DFT results

Compound  Space group  Case  lab value  Functional  Remark  Result
Al(CH₃)Br on Mo(110)  -  -  -  rev-vdW-DF2  a bond is so stretched that an adsorbate may be little more than its pieces; some starts fell apart, so it may be short-lived  shortest bond from adsorbate Al to surface Mo 2.63 Å; shortest bond from adsorbate Br to surface Mo 2.67 Å; Al-C bond length within the adsorbate 1.96 Å; C-H bond length within the adsorbate 1.10 Å
monoclinic ZrO₂  -  Hg_Zr center, total magnetic moment 1 μB for q = +1 and 0 μB for q = 0, metastable configuration at q = +1  -  r2SCAN meta-GGA  this method missed its lab check  transition level above valence band (+1/0) 0.47 eV; transition level below conduction band (+1/0) 3.69 eV
bare Si(100), with buckled dimers (p(2×2))  -  surface Si atom (bonded to Si, and to 2 F and N of the adsorbate; 0.1 Å above the adsorbate-free surface's top heavy atom) beside reacted NF3 (split into N (on Si) and 3 × F (on Si)), coverage 0.85 per nm²  -  r2SCAN+rVV10  other products may be lower  bond length Si-Si 2.31 Å; shortest bond length Si-F (to the adsorbate) 1.58 Å; longest bond length Si-F (to the adsorbate) 1.59 Å; bond length Si-N (to the adsorbate) 1.71 Å
gas-phase reaction AlBr3 + HF → AlFBr2 + HBr  -  -  -  transition-state theory on r2SCAN-D4//PBE0-D3(BJ)  not checked against measurements; the saddle lies below the separated products; the reactants first form a complex; the barrier from the reactants' complex may be much higher; at the collision or kT/h limit  log10 of the rate per molecule in s⁻¹ under 100 Pa of the co-reactant (200 °C) 6.9; log10 of the rate per molecule in s⁻¹ under 100 Pa of the co-reactant (300 °C) 6.9; log10 of the rate per molecule in s⁻¹ under 100 Pa of the co-reactant (400 °C) 6.9
gas-phase reaction ZrCp2(OiPr)2 → ZrCp2H(OiPr) + Me2CO  -  -  -  PBE0-D3(BJ)  not checked against measurements  reaction enthalpy at 298 K 176.1 kJ/mol; reaction entropy at 298 K and 1 bar 197 J/(mol K)
RuAl  Pm-3m  dissolved Sn, rich limits set by the pure elements or spontaneous vacancies, ignoring other compounds  -  RPBE on r2SCAN geometries  the same calculation in r2SCAN missed its lab check; this route is in doubt  equilibrium activation energy of diffusion by Al vacancies, from its most stable site (Ru-rich) 5.01 eV; equilibrium activation energy of diffusion by Al vacancies, from its most stable site (Al-rich) 7.58 eV
cubic GaAs  -  Mn_Ga center  GaAs (F-43m): defect level above the valence band 110 meV, or 0.11 eV (for Mn, acceptor), defect level above the valence band 0.1 eV (for Mn, single acceptor (0/-))  DD-RSH-CAM  spin-orbit coupling matters here, and is left out; may be too deep; less sure for a partly filled d or f shell; this method missed its lab check  transition level above valence band (0/-1) 0.23 eV; transition level below conduction band (0/-1) 1.34 eV
gaseous nPrCOOH  -  name: butyric acid  -  ωB97X-D3(BJ)  -  zero-point energy 3.267 eV
elementary step CH₃CHCH₂* → CH₃CHCH* + H* on the Ni-terminated (100) surface of δ-Ni₂Si (axes b < a < c)  -  -  -  r2SCAN+rVV10//rev-vdW-DF2  not checked against measurements  reaction energy (each species adsorbed separately) 0.42 eV
amorphous In-Zn mixed oxide with a molar In-to-Zn ratio of 1:2  -  In atom (bonded to 5 O; 3.27 Å from the defect) at an O vacancy (charge +2; the missing O was bonded to 3 In and 1 Zn; nearest metals In at 2.3 Å, Zn at 2.5 Å, In at 2.7 Å, In at 3.2 Å and In at 3.3 Å)  -  r2SCAN meta-GGA  not checked against measurements; a learned potential made the glass; without the cell's charged background, about 0.2 eV higher per unit of positive charge; with the core hole its sign may differ  initial-state In 1s binding-energy shift (relative to its element's mean in the defect-free film) 0.16 eV; initial-state In 1s binding-energy shift (relative to the same atom without the defect) 0.15 eV
breaking of the Si-O bond in a cluster model of SiO₂, Si(OSiH₃)₂(OH)-OSiH₃, by H₃PO₄ with H₃O⁺ participation in the aqueous phase  -  with 3 extra waters treated explicitly, 1 mol L⁻¹ preassembled etchant, via an associative path other than the lowest path identified  -  PBE0-D3(BJ)/SMD//B3LYP-D4  this method missed its lab check  Gibbs energy barrier at 25 °C (largest rise from the reactants or any minimum reached first) 69.2 kJ/mol
a Si dangling bond (backed by two Si and one O) near the interface of HfO2/SiO2 on Si(001) (model 2)  -  0.5 Å into the Si from interface 1, the upper (001) face of Si against SiO2, total charge 0, reaction: Si• + H2 → Si-H + H  -  LC-ωPBE  one path at one site in one model; the released atom ends up bonded, not free; the same calculation in HSE06 missed its lab check  forward barrier 1.16 eV; reverse barrier 2.26 eV; reaction energy (final less initial state) -1.10 eV
amorphous In-Ga mixed oxide with a molar In-to-Ga ratio of 1:1  -  In atom (bonded to 5 O; 2.32 Å from the defect) at an O vacancy (charge +2; the missing O was bonded to 3 In; nearest metals In at 1.9 Å, In at 2.3 Å, In at 2.4 Å, In at 3.1 Å and Ga at 3.2 Å)  -  r2SCAN meta-GGA  not checked against measurements; a learned potential made the glass; without the cell's charged background, about 0.2 eV higher per unit of positive charge; with the core hole its sign may differ  initial-state In 1s binding-energy shift (relative to its element's mean in the defect-free film) -0.07 eV; initial-state In 1s binding-energy shift (relative to the same atom without the defect) 0.13 eV
ferroelectric orthorhombic HfO₂  -  Ta_Hf center, lowest-energy configuration for each charge state  -  HSE06 hybrid DFT  the supercell may bias an open shell's anisotropy; not checked against measurements  change in formation energy at a hydrostatic volume change of -1.5% (charge -1, Fermi level at the valence band top) 33 meV; change in formation energy at a hydrostatic volume change of +1.5% (charge -1, Fermi level at the valence band top) -23 meV; change in formation energy at -2% biaxial strain in the (001) plane (charge -1, Fermi level at the valence band top) -5 meV; change in formation energy at +2% biaxial strain in the (001) plane (charge -1, Fermi level at the valence band top) -12 meV; change in formation energy at -1% strain under uniaxial stress along [100] (charge -1, Fermi level at the valence band top) -29 meV; change in formation energy at +1% strain under uniaxial stress along [100] (charge -1, Fermi level at the valence band top) 26 meV
amorphous In-Ga-Zn-O (In:Ga:Zn = 3:1:2)  -  In atom (bonded to 5 O at 2.08 to 2.27 Å), defect-free quenched configuration #7  -  r2SCAN meta-GGA  such values missed their lab check, which had only other elements; a learned potential made the glass  quadrupole coupling C_Q of ¹¹⁵In -205 MHz; field-gradient asymmetry η 0.43
a-Al₂O₃ surface at a coverage of 7.2 F atoms per nm²  -  band of the Al-F stretch of F bonded to Al (the lower in wavenumber of 2 such; 2 modes per cell), supercell cross-section 1.1 nm²  -  rev-vdW-DF2  one small patch, and a learned potential made the glass  mean length of the stretching bonds 1.672 Å
gas-phase dissociation AsH2(NHtBu) → AsH2 + NHtBu  -  -  -  r2SCAN-D4//ωB97X-D3(BJ)  not checked against measurements  bond dissociation energy at 0 K 2.28 eV
rearranged form of α-cristobalite SiO2(101) with NH2, after replacing 3.7 NH2 per nm² by Cl  -  removal of one surface atom as SiCl4(g), 1.63 nm^2 surface supercell  -  rev-vdW-DF2//r2SCAN+rVV10  not checked against measurements; an upper bound; the surface is metastable, as it has a lower form  removal energy (at the easiest site found, with any ligands taken from the surface) 12.47 eV
amorphous In-Ga-Zn oxide (In:Ga:Zn = 5:1:3)  -  O atom (bonded to 1 In, 1 Ga and 2 Zn; 3.80 Å from the defect) at interstitial H (charge -1; as a hydroxyl; nearest metals In at 2.5 Å, In at 2.6 Å, In at 2.6 Å, In at 2.7 Å and Zn at 3.4 Å)  -  LAK on r2SCAN geometries  such values missed their lab check; a learned potential made the glass; it may ionize in a larger cell; metals trap two of the electrons, and in HSE06 such forms are almost never as stable as charge +1; includes a lasting rearrangement of the glass  quadrupole coupling C_Q of ¹⁷O -1.90 MHz
the reaction SiClF3* → SiF3* + Cl* on Si-terminated IrSi(011) (axes b < a < c)  -  -  -  rev-vdW-DF2  not checked against measurements  reaction energy (each species adsorbed separately) -1.50 eV
InGaZnO4  P2/m  Al on Ga's site next to Al on Zn's site, Ga and Zn ordered in rows, charge +1, atom: Al with 5 O at 1.82 to 2.06 Å, part of the defect  -  r2SCAN ΔSCF  such values missed their lab check, which had only other elements  core-level Al 2p binding-energy shift (relative to Al on Ga's site at charge 0) 0.47 eV; initial-state part of the Al 2p shift (relative to Al on Ga's site at charge 0) 0.44 eV; final-state (screening) part of the Al 2p shift (relative to Al on Ga's site at charge 0) 0.03 eV
Al replacing Si in the Mo(110) / a-SiO₂ / Mo(110) stack with 1.8 O atoms per nm² in excess  -  3.2 angstrom from the electrode's outer atomic plane at interface no. 1, inside non-crystalline SiO₂, bonding partners 4 O, 8.9×10¹³ per square centimetre  -  LAK  one site in one model  number of Bader electrons that the electrode gains from the defect -0.37; Bader charge of the Al atom 2.58 e
Pt₄Lu₃  #148  r2SCAN-relaxed structure  -  HSE06 + Boltzmann transport with a constant mean free path  the same calculation in r2SCAN missed its lab check; the mean Hall coefficient's sign depends on the scattering that is assumed  ordinary weak-field Hall coefficient at 295 K (negative if electron-like) (field along a) 3.66 ×10⁻¹⁰ m³/C; ordinary weak-field Hall coefficient at 295 K (negative if electron-like) (field along c) 0.906 ×10⁻¹⁰ m³/C; ordinary weak-field Hall coefficient at 295 K (negative if electron-like) (averaged over directions) 2.74 ×10⁻¹⁰ m³/C
Al₂O₃ on In₃GaZn₂O₈ (both amorphous)  -  In atom (bonded to 5 O at 2.06 to 2.31 Å and 1 F at 2.27 Å; bonded to the added F; 6.6 Å into the amorphous In3GaZn2O8 from the interface) at an O vacancy with added 2 F (charge 0; 6.6 Å into the amorphous In3GaZn2O8 from the interface) in a stack  -  PBEsol ΔSCF on HSE06 geometries  atoms' shifts narrowly missed their lab check; one small model of the interface; includes a wider rearrangement of the stack  core-level In 3d binding-energy shift (relative to the mean line inside the amorphous In3GaZn2O8 without the defect) 0.05 eV; initial-state part of the In 3d shift (relative to the mean line inside the amorphous In3GaZn2O8 without the defect) -0.01 eV; final-state (screening) part of the In 3d shift (relative to the mean line inside the amorphous In3GaZn2O8 without the defect) 0.06 eV
wurtzite Al₀.₆₇Sc₀.₃₃N:Mg (12.5% of cation sites) with compensating N vacancies (4.17% of N sites)  -  no applied stress, one SQS realization with cell contents Al₂₆Sc₁₆Mg₆N₄₆, uniformly poled (one domain)  -  HSE06 hybrid DFT  not checked against measurements  piezoelectric constant e33 2.75 C/m²; piezoelectric constant e31 -0.62 C/m²; piezoelectric constant e15 -0.23 C/m²; piezoelectric constant e31,f of a clamped film -2.70 C/m²
bare W(110)  -  reaction SiH3(NSi2H6) → Si3NH7* + H* + H* (in which further bonds part too), 1.13 nm² cell  -  optB88-vdW//r2SCAN+rVV10  not checked against measurements; other bonds change too; the path is probably at a poor site  reaction energy (from the separated reactants to the adsorbed products) -4.52 eV
Si(NH₂)₂ + Cl⁻ channel of DEA to gaseous SiCl(NH₂)₂  -  -  -  CCSD(T)//ωB97X-D3(BJ)  not checked against measurements  thermochemical threshold energy at 0 K -0.83 eV
amorphous Si3N4 with 4.3 NH2 and 4.3 NH per nm²  -  reaction Mo(CO)6 → MoC6O6(NH2)* (in which the surface's Si-N bond parts, with what it took from the surface in brackets) at a full inhibitor layer of butanoic acid (bound by nPrCOOH + NH2* → C4H7O2* + NH3; 4.3 per nm²), less one molecule per cell,, 1.16 nm² cell, gas at 10 Pa  -  transition-state theory on r2SCAN+rVV10  not checked against measurements; its edge-sharing tetrahedra may be unusually reactive; one patch of a glass that a learned potential made; the slab has a lower form; with estimated vibrations  log10 of the net rate per site in s⁻¹, ignoring competing reactions (150 °C) -14.7; log10 of the net rate per site in s⁻¹, ignoring competing reactions (250 °C) -12.0; log10 of the net rate per site in s⁻¹, ignoring competing reactions (350 °C) -10.5
polar orthorhombic (Pca21) HfO2 with Sc on 12.5% of the cation sites and Ta on 12.5% of the cation sites  -  stress-free, one quasi-random Hf24Sc4Ta4O64 cell, uniform polarization reversal through the tetragonal structure  -  r2SCAN+rVV10  the tetragonal structure is distorted  volume per cation site (at the transition state) 32.97 Å³; calculated band gap (at the transition state) 4.30 eV
one Co atom adsorbed on 6% biaxially tensile-strained free-standing pristine monolayer h-BN  -  at the highest point of the minimum-energy path through the sheet  -  r2SCAN+rVV10  -  deformation energy of the sheet 5.61 eV
fcc copper(111) electrodes sandwiching roughly 10 Å of melt-quenched Ta₂ON  -  most stable of 3 small samples, bottom-up order, parallel close-packed rows, the two leads twinned  -  PBEsol + Landauer transport  the same calculation in r2SCAN missed its lab check on sharp joins of pure metals; a learned potential made the glass  specific resistance 4.37 fΩ m²; mean electron reflection probability 83.0 %; Landauer conductance per area 0.1897 ×10¹⁵ S/m²
Mo(CO)₆ on Si-terminated tetragonal MoSi₂(112) in the presence of preadsorbed chlorine (2.4 × 10¹⁴ atoms/cm²)  -  cell cross-section 1.65 nm^2  -  rev-vdW-DF2  this method missed its lab check on clean surfaces; an adsorbed state may be short-lived; it binds differently on the clean surface  change in adsorption energy from the clean surface (positive if weaker) 0.03 eV